Computed values

1. VNCl4 in P-1, neutral N self-interstitial (N_i), 36-atom host supercell, chemical potentials taken from the elemental phases: HSE06+D3(BJ) (remark: doubtful: it includes the strain energy of another functional's geometry) energy of formation -0.70 eV
2. Ti2F3I3 in Amm2: PBEsol+DMFT highest long-lived on-site d-electron moment in the paramagnetic (PM) phase 0.505 μ_B, largest equal-time local magnetic moment of any d shell 1.388 μ_B
3. La2GaAl2Ge(11-20) in P-6m2, 4.3 Å thin film: PET-OMAD-S (machine-learned potential) surface energy per unit area 1.02 J m-2
4. Cs2SiH6(110) in Fm-3m, 5.9 Å thin film: DFT (PBEsol) IP 4.25 eV
5. Cs3IrF6 in C2/m, neutral F interstitial, 30-atom cell: DFT (r2SCAN) net μ_spin per cell 1 μ_B
6. Cs2U2O6BrCl in Pm: DFT (r2SCAN) calculated density 5.539 g/cc, mean nearest-neighbor separation 2.287 Å, a-axis length 7.816 Å, lattice parameter b 4.163 Å, c-axis lattice parameter 9.104 Å, lattice angle β of the conventional cell 105.3 °
7. zinc-blende ZnTe, Mo-for-Zn substitution (Mo_Zn), 1 out of 16: DFT-LDA (remark: doubtful) calculated width of the largest electronic gap close to EF 1.221 eV; vs experiment: undoped ZnTe (cubic, F-43m): band gap = 2.26 eV (300 K)
8. ordered CoGa0.5Al0.5, (110) thin film, thickness of about 8 Å, with substitution of the outermost Al by Hf: SG4 electron work function 4.25 eV